DFT results

[r²SCAN] B1 Li1 O2 (#122): strongest infrared line = 855 cm⁻¹, strength of the strongest infrared line = 993 km/mol per formula unit, strength per volume of all the infrared lines = 119.39 km/mol per Å³, highest vibration at Γ, without the longitudinal shift = 969 cm⁻¹